With ωB97X-D3(BJ), we obtain for gaseous GaH2F⁺ (doublet, rearranged, cation of: fluorodihydridogallium) a shortest Ga–H distance of 1.608 Å and a R_Ga–F of 2.226 Å. With ωB97X-D3(BJ), we obtain for gaseous GaH3(NCMe)⁺ (doublet, cation of: (acetonitrile)trihydridogallium) a center-to-ligand d$_{min}$(Ga–H) of 1.525 Å, a longest Ga–H distance from the central atom to a ligand of 1.652 Å, a R_Ga–N of 1.990 Å, a smallest angle subtended at gallium by two bonded hydrogen atoms of 60 degrees, a widest angle at gallium between two Ga–H bonds of 134 degrees and a smallest H–Ga–N valence angle of 103 degrees. Calculations on gaseous GaH2(OH2)⁻ (singlet, in loosely held pieces, anion of: aquadihydridogallium) with ωB97X-D3(BJ) yield a shortest Ga–H distance of 1.725 Å and a R_Ga–O of 3.699 Å. With ωB97X-D3(BJ), we obtain for gaseous GaH3(OH2) (name: aquatrihydridogallium) a center-to-ligand d$_{min}$(Ga–H) of 1.567 Å, a longest Ga–H distance from the central atom to a ligand of 1.578 Å, a R_Ga–O of 2.206 Å, a smallest angle subtended at gallium by two bonded hydrogen atoms of 118 degrees, a widest angle at gallium between two Ga–H bonds of 119 degrees and a smallest H–Ga–O valence angle of 94 degrees. Calculations on gaseous [GaH2(vinyl)]2 with PBE0-D3(BJ) yield a shortest Ga-H bond length (center to ligand) of 1.542 Å, a maximum Ga-H distance between the central atom and its ligands of 1.747 Å, a coordination bond length Ga-C, central atom to ligand of 1.933 Å, an IAO atomic charge at the Ga center of 0.52 e, a Bader charge of the central Ga atom of 1.23 e and a distance between the two central atoms of 2.580 Å.